formula, method, Mo–H bond distance in the adsorbate [Å], Mo–F bond distance in the adsorbate [Å], max. Mo-O bond length (adsorbate) [Å]
MoO2(CH3)F adsorbed on the Mo (110) facet, rev-vdW-DF2, 2.08, 1.90, 2.14